Calculated properties

Task: estimate the collision-limit rate theory on ωB97M-V//ωB97X-D3(BJ) result for the ligand-exchange pathway from Ti(CH₃)Cl₃ + AlH(CH₃)₂ to TiH(CH₃)Cl₂ + Al(CH₃)₂Cl in the gas phase (remark: not checked against measurements; no saddle was found, and the real rate may be far lower).
Answer: log10 of an upper limit on the reaction probability per collision at 100 °C in the high-pressure limit -0.7, log10 of an upper limit on the reaction probability per collision at 200 °C in the high-pressure limit -0.5, log10 of an upper limit on the reaction probability per collision at 300 °C in the high-pressure limit -0.4 and log10 of an upper limit on the reaction probability per collision at 400 °C in the high-pressure limit -0.3